## triclinic Al3 Ru5 Ta2 (P-1), neutral missing ruthenium atom (site 2 of 3), 30-atom supercell, elemental reference states
DFT-HSE06 results
remark: doubtful: it includes the strain energy of another functional's geometry
formation energy: 3.5 eV

## Sc3IrO (Cmcm), neutral O vacancy, 30-atom cell, from the pure elements
MACE-MPA-0 (machine-learned potential) results
formation energy: 6.6 eV

## SnSi11 (C222), neutral Sn vacancy, 48-atom cell, Si-rich
DFT-r2SCAN results
formation energy: 4.1 eV

## orthorhombic Al2 Ga1 N4 Sc1 (Cmmm), neutral aluminum on the gallium site, 32-atom supercell, elemental reference states
SCAN+rVV10 results
remark: doubtful: it includes the strain energy of another functional's geometry
formation energy: -2.8 eV